First-principles data

Formula, Symmetry, Method, Result
YbGaGe, P63/mmc, r²SCAN, interband ε2 (0.5 eV) 32; interband ε2 (0.75 eV) 32; interband ε2 (1 eV) 21; interband ε2 (1.25 eV) 17; interband ε2 (1.5 eV) 24; interband ε2 (2 eV) 18
BiPaS4, C2/m, r²SCAN + spin-orbit coupling, r2SCAN gap with the coupling 1.45 eV
CuPd2Cl6, "C2/c, No. 15", r²SCAN+U+rVV10, nearest neighbours (Cu–Cl) 2.27 Å; nearest neighbours (Pd–Cl) 2.30 Å
CsBiSnSe4, P21/m, r²SCAN+rVV10, volume 33.5 Å³/atom